When a 5-layer stack of H-MoTe2 in AbA BcB CaC BcB AbA stacking (sites lettered from the bottom, anions in capitals) is calculated with r2SCAN+rVV10 (remark: not checked against measurements), the difference in mean electrostatic potential at the atomic sites (layer 5 minus layer 4, counted from the bottom) is 45.0 mV and the interlayer charge transfer (electrons moving from layer 4 up to layer 5) is -1.45 ×10¹² cm⁻².